crystal & symmetry & system & method & remark & result \\
\hline
Zr2CS MAX phase & P6_3/mmc & - & r²SCAN & - & energy below which phonons contribute half of the electrical resistivity at 77 K 22 meV \\
ZrS2 & P2_1/m & at T = 300 K & r²SCAN & - & cubic anharmonicity of the forces at classical thermal amplitudes as a percentage of the harmonic term 16; percent of heat-carrying phonon scattering due to four-phonon processes 4; percentage contribution of tunneling to thermal conductivity 1 \\
BaMn2O4(O2)2 & Fddd & - & r²SCAN & - & constant-volume specific heat capacity at 298 K 0.536 kJ/(kg K) \\
Zr2Pt2AlSb & I-42d & at T = 300 K & r²SCAN & - & κ_lat 12 W/m·K; phonon thermal conductivity of the isotopically pure crystal 12 W/m·K; lattice thermal conductivity κL for 100 nm grains 6.1 W/m·K; lattice contribution to the thermal diffusivity 6.6 mm²/s; volumetric specific heat at constant volume 1.87 MJ/(m³ K); specific-heat-weighted anharmonic phonon linewidth in percent of frequency 0.53 \\
TbMgNi & Cmcm & - & r²SCAN & - & average phonon frequency of the Tb atoms 94 cm⁻¹; average phonon frequency of the Mg atoms 180 cm⁻¹; average phonon frequency of the Ni atoms 135 cm⁻¹ \\
MgTi2O4 & Imma & - & r²SCAN+U & - & r.m.s. amplitude of vibration of magnesium parallel to the a axis at 298 K 0.078 Å; root mean square displacement (RMSD) of Mg along the crystallographic b axis at 298 K 0.075 Å; rms displacement of Mg along c at 298 K 0.070 Å; r.m.s. amplitude of vibration of titanium parallel to the a axis at 298 K 0.078 Å; root mean square displacement (RMSD) of Ti along the crystallographic b axis at 298 K 0.073 Å; rms displacement of Ti along c at 298 K 0.061 Å \\
NaNbN2 & R-3m & mobile holes (h⁺) & HSE06 with spin–orbit coupling & - & 600 K Seebeck coefficient when doped to 1e+18 carriers per cubic centimeter 625 uV/K; 600 K Seebeck coefficient when doped to 1e+19 carriers per cubic centimeter 428 uV/K; 600 K Seebeck coefficient when doped to 1e+20 carriers per cubic centimeter 241 uV/K; 600 K Seebeck coefficient when doped to 1e+21 carriers per cubic centimeter 110 uV/K \\
Mg2Pt & I4/mcm & - & r²SCAN & - & zero-point volume expansion 0.52 % of volume; V(300 K) 18.98 A^3/atom; density at 300 K 7.11 g/cm3; B_static 76 GPa; incompressibility at 0 K 74 GPa; incompressibility at 300 K 72 GPa \\
Cu3(AsO4)2 & P-1 & at T = 600 K & r²SCAN & - & phonon frequency below which 50% of the heat is carried for a grain size of 100 nm 74 cm⁻¹; phonon frequency below which 90% of the heat is carried for a grain size of 100 nm 220 cm⁻¹ \\
spinel AgIn5S8 & - & - & r²SCAN & - & maximum longitudinal piezoelectric modulus e 0.16 C/m²; highest longitudinal piezoelectric charge constant d 2.3 pC/N; highest piezoelectric d constant for shear deformation 4.0 pC/N; magnitude of the hydrostatic piezoelectric coefficient dh 0.0 pC/N; largest longitudinal piezoelectric voltage constant 19.7 mV m/N; largest electromechanical coupling k_t² 0.2 % \\
SrCu2SiSe4 & I222 & - & r²SCAN with spin–orbit coupling & The undoped crystal's own electrons and holes change the coefficient by 10 μV/K or more up to 10¹⁸ per cm³ at 900 K, and the second set's often at heavier doping and lower temperature too. Those values hang on the gap, and on giving electrons and holes the same relaxation time. r2SCAN usually makes a gap too narrow. HSE06 gives these bands a gap of 1.31 eV & ratio of c-axis electrical conductivity to relaxation time at 300 K without doping 3e-06 ×10¹⁸ per Ω m s; ratio of c-axis electrical conductivity to relaxation time at 600 K without doping 0.0049 ×10¹⁸ per Ω m s; ratio of c-axis electrical conductivity to relaxation time at 900 K without doping 0.071 ×10¹⁸ per Ω m s \\
MgNiF6 & R-3 & electrons & HSE06 with spin–orbit coupling & The electrons are so heavy that they may hop rather than move in bands, which the calculation assumes & peak τ-scaled power factor σS²/τ at 300 K 16 ×10¹⁰ W/(m K² s); peak τ-scaled power factor σS²/τ at 600 K 15 ×10¹⁰ W/(m K² s); peak τ-scaled power factor σS²/τ at 900 K 12 ×10¹⁰ W/(m K² s) \\